DFT results

| Compound | Symmetry | Case | Functional | Remark | Result |
|---|---|---|---|---|---|
| CaF2 | Fm-3m | Bi_Ca, 1 out of 8 | DFT-r2SCAN | - | net spin moment of the cell 1 μB; largest spin moment on one atom 0.321 μB |
| BaPbTaNbO6 | I4/mmm | - | BEEF-vdW | doubtful: it includes the strain energy of another functional's geometry | energy of formation -2.50 eV per atom |
| CrPt5 | Cmmm | (010) slab, film 11.7 angstroms in thickness | PBEsol+DMFT | - | largest lasting moment of a d shell in the paramagnet 3.321 μB; largest instantaneous moment of a d shell 3.601 μB |
| Ca5Ir3O12 | P-62m | Ga substituting for Ca (6-fold site), 1 in 10 | DFT-r2SCAN | - | density of states within about 0.4 eV of the Fermi level 0.500 states/eV per atom |
| Sc2In2GaN5 | Immm | Cd_Sc, 1 out of 6 | DFT-HSE06 | doubtful: the moment doesn't fit the electron count, so bands are partly filled on this k-mesh | calculated widest gap near the Fermi level 1.508 eV; calculated gap between filled and empty levels 0.000 eV; net spin moment of the cell 0.750 μB; largest spin moment on one atom 0.119 μB |
| pyrite-type PdSe2 | - | Pb_Pd, 1 out of 8 | DFT-PBEsol | doubtful | substitution energy 1.02 eV |
| Ti3Se4 | P63/m | Y_Ti, 1 out of 12 | rev-vdW-DF2 | - | density of states within about 0.4 eV of the Fermi level 0.668 states/eV per atom |
| Sr3Mg2Cd2La | I4mm | - | DFT-PBEsol | - | energy of formation -0.18 eV per atom |
| AgIn3As2S2 | P-4m2 | V_In (q = 0) (next to 2 As and 2 S), 32-site supercell, all Δμ = 0 relative to the elemental phases | MS-B86bl | doubtful: it includes the strain energy of another functional's geometry | defect formation energy 3.23 eV |
| CoCu | R-3m | (11-20) slab, film 3.7 angstroms in thickness | MEAM (force field) | - | surface energy 1.76 J/m² |
| MnCuIn2 | P4/mmm | - | DFT-r2SCAN | - | longitudinal speed of sound in a polycrystal 3.570 km/s; transverse speed of sound in a polycrystal 1.783 km/s; elastic Debye temperature 229.3 K |
| ZnWO4 | P2/c | Hf_W, 1 out of 4 | DFT-HSE06 | - | calculated widest gap near the Fermi level 4.373 eV; calculated gap between filled and empty levels 0.000 eV |
| MnPd12Au3 | P4/mmm | Cu substituting for Pd (site 5 of 5), 1 in 24 | DFT-r2SCAN | doubtful | net spin moment of the cell 11.64 μB |
| In4P2AsSb | P3m1 | (11-20) slab, film 4.3 angstroms in thickness | DFT-PBEsol | - | electron affinity 3.65 eV |
| ordered Sn1.5Si1.5N4 | Imm2 | - | DFT-r2SCAN | doubtful: two programs disagree under PBEsol | energy of formation -0.29 eV per atom |
| Na2HgSnSe4 | I-4 | Ag_Hg, 1 out of 4 | PBEsol+D3 | - | net spin moment of the cell 1 μB; largest spin moment on one atom 0.195 μB |
| InAu2SnBi | C2/m | (010) surface, 4.4 Å film | DFT-HSE06 | doubtful | density of states within about 0.2 eV of the Fermi level 0.342 states/eV per atom |
| Al2B6P2Sb5As | Cm | - | PET-MAD-S 1.6 (machine-learned potential) | - | bulk modulus 90 GPa |
| Fe6BGe2 | P-62m | - | r2SCAN+rVV10 | - | density of states within about 0.4 eV of the Fermi level 0.451 states/eV per atom; spin polarisation near the Fermi level -62.26 %; largest spin moment on one atom 2.553 μB |
| ZrCu3 | P63/mmc | (0001) slab, film 10.4 angstroms in thickness | r2SCAN+SOC | - | surface energy 1.85 J/m² |
| CuGa5 | I4/mcm | Ni_Cu, 1 out of 4 | DFT-PBEsol | - | density of states within about 0.4 eV of the Fermi level 0.279 states/eV per atom |
| K2MgGeSe4 | I-42m | - | DFT-PBEsol | - | energy of formation -0.95 eV per atom |
| OsAl | - | slab model of the (110) surface, around 11 angstroms thick, outermost osmium swapped out for ruthenium | DFT-PBEsol | - | work function 4.81 eV |
| CdZn3S3Se | Pmm2 | V_Zn (q = 0) (site 3 of 3), 32-site supercell, all Δμ = 0 relative to the elemental phases | DFT-r2SCAN | - | defect formation energy 4.46 eV |